Calculated properties

Crystal, Symmetry, System, Method, Calculated band gap Eg [eV], experimental value
Sn3S2Se4, P-3m1, P-3m1 order with 33% unlike pairs, SCAN, 0.82, -
HfIrNiSi2, Cccm, on the lattice of HfCoNiSi2, r²SCAN, 0.00, -
CS2, Pnma, -, rVV10, 2.57, -
WV2MoSe8, Cm, -2.4% biaxial strain in the (100) plane, PBEsol+DMFT, 0.00, -
HfZrPt2AlBi, I-4, +2% uniaxial strain along [001], vdW-DF, 0.90, -
C7H8N4S, P2_1, at 2 GPa, rVV10, 2.21, -
Y2Zr2O7, Fd-3m, -, HSE06, 4.48, -
W2MoCo2Ni7, C2/m, -, HSE12s, 0.00, -
Ge4SSe2Te, Pm, +4.5% shear strain between [010] and [100], HSE06, 0.88, -
MgZn6Te7, R3m, +1.5% biaxial strain in the (11-20) plane, PBEsol, 1.07, -
Ba2CuP2, Cmc2_1, +1.5% shear strain between [100] and [001], PBEsol, 0.00, -
PbZn4S3Se2, Imm2, -, HSE06, 1.82, -
MgCdSi2As4, I-4, -, evGW@r²SCAN, 1.77, -
MnCo4In3, R-3m, +0.5% biaxial strain in the (0001) plane, r²SCAN, 0.00, -
Sr6Ca6SnSi5, P-6, +0.75% biaxial strain in the (0001) plane, PBE0, 1.00, -
PdTeO3, P21/m, +1% biaxial strain in the (001) plane, HSE12, 2.66, -
As2Se3, C2/m, +1% uniaxial strain along [010], HSE06+D3, 1.02, "unstrained As2Se3 (amorphous): optical gap 1.76 eV (298 K, Tauc gap)"
ScB2, Cmcm, -, r²SCAN, 0.00, "ScB2 (phase not stated): band gap 0 eV (metallic, no gap)"
Co3Pd, P-6m2, no spin, MS0, 0.00, -
Pt2NiPdGe2, P-4m2, -, HSEsol, 0.00, -
SrNiBr6, R-3, -, PBE0-1/3, 2.58, -
tetragonal Sr3Ru2O7, -, "-2.4% biaxial strain in the (001) plane, other dimensions held", PBEsol, 0.00, -
ordered WTe1.75S0.25, Pm, -0.75% biaxial strain in the (001) plane, HSEsol, 0.00, -
BaIn2SnO6, R-3, on the lattice of SrIn2SnO6, HSE06, 4.14, -